Simulation summary

compound	space group	case	functional	DOS within ~0.2 eV of E_F [states/eV per atom]
CaRh₂GaSi	I4mm, No. 107	under 10 GPa	r²SCAN	0.385